Calculated properties

InAl3Sb4 (space group I-42m), temperature: 300 / Boltzmann equation in r²SCAN / mean κ_lat at room temperature obtained by solving the phonon Boltzmann equation with r2SCAN force constants 20.08 W m-1 K-1 / smallest eigenvalue of the κ_L tensor at room temperature (r2SCAN-BTE) 18.58 W m-1 K-1 / max/min LTC anisotropy at room temperature (DFT-r2SCAN + BTE) 1.12 / r2SCAN BTE mode-averaged phonon linewidth normalized by frequency at room temperature 0.33 % / off-diagonal fraction κ_OD/κ_L at room temperature (BTE, r2SCAN) 0.31 %
Al5 Si1 Y3 (space group P-62m), spin-orbit: if heavy / r2SCAN / ω_log (r2SCAN, with any SOC correction) 17.3 meV / r2SCAN λ⟨ω²⟩ with spin-orbit correction where applied 181 meV²
nickel orthotitanate (space group Fd-3m) / r²SCAN+U+rVV10 / mass per unit volume 5.27 g/cm³ / E_compound − E_competing phases 11 meV atom⁻¹
Mg2 O8 W3 (space group R3m) / r²SCAN+U / total magnetic moment per atom 0.0 μB/atom
Hg3 S6 Ta1 W2 (space group Amm2) / r²SCAN+rVV10 / E_f -0.7 eV per atom
ordered W₀.₅Mo₀.₅O₃ (space group P-1) / r²SCAN+U, of the electrons alone, at long wavelengths / birefringence magnitude 0.340 / optical refractive index 2.322
Fe2Pt3 (space group Fdd2), (010) surface / r2SCAN / specific surface energy 1.9 J/m^2
Ag1 Li1 Mg1 Si1 (space group F-43m) / r²SCAN+rVV10 / V/N 16 A^3/atom
iron diantimonide(101) (space group Pnnm) / r2SCAN / specific surface energy 0.7 J/m^2
SrNiAl4Si2 (space group R-3m), (10-17) surface, no spin / r2SCAN / specific surface energy 1.1 J/m^2
Cu3TaTe4 (space group P-43m), temperature: 300, bands: hse06, carriers: holes, doping: 19 / strained cells' stresses (r²SCAN+rVV10) / longitudinal elastic modulus (AMSET input) 71 GPa
K1 O6 Sb2 Ta1 (space group Pa-3), gap: HSE06 / Meep, on r²SCAN with the gap of HSE06 / mask ΔBF between two pitches 8.5 nm / image contrast of the mask's dense lines 99.9 %